Calculated properties

Q: What does r2SCAN+rVV10 give for a neutral Ge vacancy defect (Vac_Ge) in a sheet of copper metagermanate (CuGeO3) (supercell of 30 atoms) (remark: not the ground state; doubtful)?
A: The IP is 6.98 eV.